Simulation summary

Crystal	Space group	Case	Functional	Remark	Result
low-temperature orthorhombic La2CuO4	-	lithium incorporated on the copper sublattice, substituted fraction x = 1/4	r²SCAN+SOC	doubtful: it includes the strain energy of another functional's geometry	substitution energy E_sub -2.8 eV
Hg2AlIn3Se8	C2	-	PET-OMAD-S (machine-learned potential)	-	Hill-averaged shear modulus GH 16.20 GPa; Hill Young's modulus EH 41.22 GPa; highest zone-center phonon frequency of the computed cell 357.5 cm-1; mixing energy relative to HgIn2Se4 and HgAl2Se4 in the I-4 structure 1.792 meV/atom; polycrystalline Poisson's ratio ν (Hill average) 0.272; speed of sound (longitudinal, polycrystalline) 2.915 km s⁻¹